DFT results

Q: What does ωB97M-V//PBE0-D3(BJ) give for the gas-phase reaction GeH3(OtBu) → GeH3(OH) + Me2C=CH2 (remark: not checked against measurements)?
A: The enthalpy of activation, ΔH‡, at T = 298 K for one step is 242.1 kJ/mol, the one-step Gibbs energy of the transition state relative to the reactants at 298 K and 1 bar is 237 kJ/mol, the one-step Gibbs energy of the transition state relative to the reactants at 500 K and 1 bar is 235 kJ/mol and the one-step Gibbs energy of the transition state relative to the reactants at 700 K and 1 bar is 233 kJ/mol.

Q: What does CCSD(T)//PBE0-D3(BJ) give for the gas-phase reaction Mo(OMe)6 + H2O → Mo(OH)(OMe)5 + MeOH (remark: not checked against measurements; the barrier from the reactants' complex may be much higher)?
A: The one-step activation enthalpy at 298 K relative to the separated reactants is 57.4 kJ/mol.

Q: What does PW6B95-D3(BJ)//ωB97X-D3(BJ) give for the gas-phase reaction MoOF4 + C6H5OH → MoO(OC6H5)F3 + HF (second reactant: a molecular model of a phenolic hydroxyl; surface modeled: an oxidised carbon mask, or a resist) (remark: not checked against measurements)?
A: The H(TS) − H(separated reactants) at 298 K on the singlet (S = 0) surface is 21.2 kJ/mol.

Q: What does optB88-vdW//PBE0-D3(BJ) give for the gas-phase reaction SiH3I → SiHI + H2 (remark: the same calculation in ωB97M-V missed its lab check on main-group barriers)?
A: The ΔH‡ at 298 K for one step is 223.1 kJ/mol.

Task: estimate the PBE0-D3(BJ)//ωB97X-D3(BJ) result for the gas-phase reaction of Mo(CO)5 with SiH2Cl2 giving the oxidative-addition product Mo(SiH2Cl)Cl(CO)5 (remark: the same calculation in ωB97M-V missed its lab check on activation energies).
Answer: H(TS) − H(separated reactants) at 298 K on the singlet (S = 0) surface 10.0 kJ/mol

Q: What does r2SCAN-D4//PBE0-D3(BJ) give for the gas-phase reaction W(NEt2)5 → W(NHEt)(NEt2)4 + C2H4 (remark: not checked against measurements)?
A: The enthalpy of activation, ΔH‡, at T = 298 K for one step is 257.4 kJ/mol.

Task: estimate the PW6B95-D3(BJ)//ωB97X-D3(BJ) result for the exchange reaction Ni(CH<sub>2</sub>CHCH<sub>2</sub>)<sub>2</sub>(g) + Si<sub>2</sub>H<sub>6</sub>(g) → NiH(CH<sub>2</sub>CHCH<sub>2</sub>)(g) + CH<sub>2</sub>CHCH<sub>2</sub>SiH<sub>2</sub>SiH<sub>3</sub>(g) (remark: not checked against measurements; the saddle lies below the separated products).
Answer: H(TS) − H(separated reactants) at 298 K on the singlet (S = 0) surface 66.3 kJ/mol

Q: What does ωB97M-V//PBE0-D3(BJ) give for the gas-phase reaction ZnF2 + H2O → ZnF(OH) + HF (remark: not checked against measurements; the saddle lies below the separated products; the reactants first form a complex; the barrier from the reactants' complex may be much higher)?
A: The one-step activation enthalpy at 298 K relative to the separated reactants is -13.5 kJ/mol, the Gibbs free energy of activation at 298 K and 1 bar (one step, relative to separated reactants) is 23 kJ/mol, the Gibbs free energy of activation at 500 K and 1 bar (one step, relative to separated reactants) is 49 kJ/mol and the Gibbs free energy of activation at 700 K and 1 bar (one step, relative to separated reactants) is 74 kJ/mol.